{"compound": "Fe on W's site beside an adatom of H in free-standing monolayer 2H-WSe2", "method": "rev-vdW-DF2", "most stable charge with Fermi level in mid gap [e]": 0.00}
{"compound": "Ti on S's site in free-standing monolayer 2H-MoS2", "method": "r2SCAN+rVV10", "most stable charge with Fermi level in mid gap [e]": 0.00}
{"compound": "Ge_S defect in a free-standing 2H-WS2 monolayer", "method": "dielectric-dependent range-separated hybrid r2SCAN", "most stable charge with Fermi level in mid gap [e]": 0.00, "highest stable charge [e]": 1, "lowest stable charge [e]": -2}